First-principles data

ωB97M-V//r2SCAN+rVV10 run on MgCp2 adsorbed on hydroxylated monoclinic HfO2(-111), with 2.3 terminal OH, 2.3 bridging OH and 2.3 H2O per nm², coverage 0.76 × 10¹⁴ cm⁻², molecular state (remark: not checked against measurements; partly dissociated, with a bond stretched by over 18%; a bond of the surface opens) finished: adsorption energy (negative if bound) = -1.48 eV
RPBE-D3//r2SCAN+rVV10 run on AlMe3 adsorbed on fluorinated bixbyite In2O3(111), with 10.1 F per nm², coverage 0.56 per nm², intact (remark: not checked against measurements; partly dissociated, with a bond stretched by over 18%; one of several forms of this termination; counts from the monomer, though the vapour can be largely dimers; at best metastable, as a reacted form is lower in r2SCAN+rVV10) finished: adsorption energy (negative if bound) = -1.78 eV
vdW-DF2 run on H2S adsorption complex on clean Ni(100), coverage 1.04 × 10¹⁴ cm⁻², molecular state (remark: the same calculation in r2SCAN+rVV10 missed its lab check; at best metastable, as a reacted form is lower in r2SCAN+rVV10) finished: adsorption energy (negative if bound) = -0.51 eV
vdW-DF2 run on 1,3-dimethylimidazol-2-ylidene adsorbed on Ru(0001), with a full layer of H in fcc hollows, coverage 0.99 per nm², intact (remark: not checked against measurements; at best metastable, as a reacted form is lower in r2SCAN+rVV10) finished: adsorption energy (negative if bound) = -0.81 eV
RPA@PBEsol//r2SCAN+rVV10 run on NH3 adsorbed on hydroxylated α-Al2O3(0001), with 15.3 bridging OH per nm², coverage 0.73 per nm², intact (remark: not checked against measurements) finished: adsorption energy (negative if bound) = -0.34 eV
rev-vdW-DF2 run on HCOOH on the (111) surface of rhodium precovered with 9.9 CO species per nm², 1.01 nm² of surface per periodic cell (remark: this method missed its lab check on clean surfaces) finished: adsorption energy E_ads (negative = bound) = -0.88 eV
rev-vdW-DF2//r2SCAN+rVV10 run on N2O on the (101) surface of α-cristobalite SiO2 carrying 4.9 Si–CH3 groups per nm², coverage 0.61 × 10¹⁴ cm⁻², molecular state (remark: not checked against measurements; at best metastable, as a reacted form is lower in r2SCAN+rVV10) finished: adsorption energy (negative if bound) = -0.19 eV
vdW-DF2 run on phenol adsorbed on TiN(111), with a full layer of NH in the places of the next N, coverage 1.08 × 10¹⁴ cm⁻², molecular state (remark: not checked against measurements; an idealized termination) finished: adsorption energy (negative if bound) = -0.49 eV
optB88-vdW//rev-vdW-DF2 run on CH3OH/Mo(321) (remark: the same calculation in rev-vdW-DF2 missed its lab check) finished: adsorption energy E_ads (negative = bound) = -1.05 eV, formation energy w.r.t. CH4(g) + H2O(g) + H2(g) = 0.10 eV
RPBE-D3//r2SCAN+rVV10 run on AlMe3 adsorbed on Ge(100)-(2×1), with one OH and one H on each dimer, and every OH on the same side of the row, coverage 0.78 × 10¹⁴ cm⁻², molecular state (remark: not checked against measurements; counts from the monomer, though the vapour can be largely dimers; at best metastable, as a reacted form is lower in r2SCAN+rVV10) finished: adsorption energy (negative if bound) = -1.24 eV
RPBE-D3//r2SCAN+rVV10 run on SiMe4 adsorbed on Si(100)-(2×1), with one H on each dimer atom, coverage 0.85 × 10¹⁴ cm⁻², molecular state (remark: not checked against measurements) finished: adsorption energy (negative if bound) = -0.30 eV
optB88-vdW//rev-vdW-DF2 run on C2H4/Ir(211) (remark: the same calculation in rev-vdW-DF2 missed its lab check) finished: adsorption energy E_ads (negative = bound) = -1.94 eV, formation energy w.r.t. CH4(g) + H2(g) = 0.37 eV
HSE06-D3//r2SCAN+rVV10 run on SiH(NMe2)3 adsorbed on bare Si0.5Ge0.5(100), with buckled dimers (p(2×2)), coverage 0.82 × 10¹⁴ cm⁻², molecular state (remark: the same calculation in r2SCAN+rVV10 missed its lab check; one random arrangement of the alloy) finished: adsorption energy (negative if bound) = -1.94 eV
RPA+rSE@PBEsol//r2SCAN+rVV10 run on acetylacetone (enol) adsorbed on hydroxylated anatase TiO2(001), with 4.7 terminal OH per nm², coverage 0.78 per nm², intact (remark: not checked against measurements; the real surface's reconstruction is left out) finished: adsorption energy (negative if bound) = -1.12 eV
rev-vdW-DF2 run on MoCl4 adspecies on the Si termination of Mo5Si3(110) (remark: this method missed its lab check; a bond is so stretched that an adsorbate may be little more than its pieces; some starts fell apart, so it may be short-lived) finished: adsorption energy E_ads (negative = bound) = -3.63 eV, ΔE_f (vs. Mo(s), HCl(g), H2(g)) = -4.10 eV
rev-vdW-DF2//r2SCAN+rVV10 run on atomic H adsorbed on GaN(0001), with H on three in four of the top Ga atoms, θ = 0.95 nm⁻² (remark: not checked against measurements; the slab has an unscreened polarization field; at best metastable, as a reacted form is lower in r2SCAN+rVV10; a bond of the surface opens) finished: adsorption energy (negative if bound) = -1.23 eV, E(adsorbate/surface) − E(surface) − ½E(H2) = 1.20 eV
r2SCAN+rVV10//rev-vdW-DF2 run on SiH3Cl on Ni/Si-terminated NiSi(111) with preadsorbed Cp (1.9 nm⁻²), 1.54 nm² of surface per periodic cell (remark: the same calculation in rev-vdW-DF2 missed its lab check on clean surfaces; an adsorbed state may be short-lived) finished: adsorption energy E_ads (negative = bound) = -0.45 eV
rev-vdW-DF2 run on HfCp(NMe2)3 adsorbed on bare Ti(0001), coverage 0.84 × 10¹⁴ cm⁻², molecular state (remark: the same calculation in r2SCAN+rVV10 missed its lab check; the program warned about an electronic state; at best metastable, as a reacted form is lower in r2SCAN+rVV10) finished: adsorption energy (negative if bound) = -3.33 eV
rev-vdW-DF2 run on SiH3Cl on Cl-covered, Si-terminated TiSi2(111) (C54 phase, Cl coverage 10.3 nm⁻²), 1.36 nm² of surface per periodic cell (remark: this method missed its lab check on clean surfaces; the surface itself rearranges; the layer rearranges into a lower form than its reference; the layer has a lower arrangement that the search missed; may include a further rebuilding of the surface) finished: adsorption energy E_ads (negative = bound) = -0.36 eV
rev-vdW-DF2//r2SCAN+rVV10 run on SiMe3(NHSiMe3) adsorbed on β-Si3N4(0001) with 6.0 F and 6.0 NH per nm², coverage 0.67 per nm², intact (remark: not checked against measurements) finished: adsorption energy (negative if bound) = -0.48 eV
r2SCAN+rVV10 run on N2H4 on clean NiAl(110), coverage 1.08 × 10¹⁴ cm⁻², molecular state (remark: this method missed its lab check) finished: adsorption energy (negative if bound) = -1.18 eV
r2SCAN+rVV10 run on W(NtBu)2(NMe2)2 adsorbed on bare Co(0001), coverage 0.68 per nm², intact (remark: this method missed its lab check; the program warned about an electronic state) finished: adsorption energy (negative if bound) = -2.61 eV
RPA+rSE@PBEsol//r2SCAN+rVV10 run on AlCl3/diamond(100)-2×1 (bare, symmetric dimers), coverage 0.99 × 10¹⁴ cm⁻², molecular state (remark: not checked against measurements; partly dissociated, with a bond stretched by over 18%; counts from the monomer, though the vapour can be largely dimers) finished: adsorption energy (negative if bound) = -2.08 eV
RPBE//rev-vdW-DF2 run on MoI3* on the Si-terminated hexagonal MoSi2(10-11) surface (remark: the same calculation in rev-vdW-DF2 missed its lab check; the surface itself rearranges; some starts fell apart, so it may be short-lived) finished: adsorption energy E_ads (negative = bound) = -2.59 eV, ΔE_f (vs. Mo(s), HI(g), H2(g)) = -2.25 eV